Cd₃Zn₂SeTe₄ (space group #22) by r2SCAN meta-GGA -> ρ_calc 5.627 g/cm³, mean nearest-neighbor separation 2.684 Å, average distance from Zn to its 4 nearest neighbors 2.665 Å
NbSnSeS₃ (space group #6) by PBE+D3(BJ) -> ρ_calc 4.870 g/cm³, mean nearest-neighbor separation 2.505 Å, cell length a 5.688 Å, length of lattice vector b 3.532 Å, lattice parameter c 6.565 Å, cell angle beta (conventional cell) 91.31 °
Ta₃Mo₂WN₆ (space group #143) by GGA-PBEsol -> ρ_calc 12.61 g/cm³, mean nearest-neighbor separation 2.050 Å, cell length a 5.150 Å, lattice parameter c 5.747 Å, average distance from Mo to its 3 nearest neighbors 2.073 Å, average distance from W to its 3 nearest neighbors 1.997 Å
Si₃Ge₂C (space group #6) by GGA-PBE -> ρ_calc 3.812 g/cm³, mean nearest-neighbor separation 2.135 Å, cell length a 6.368 Å, length of lattice vector b 3.641 Å, lattice parameter c 9.075 Å, cell angle beta (conventional cell) 90.34 °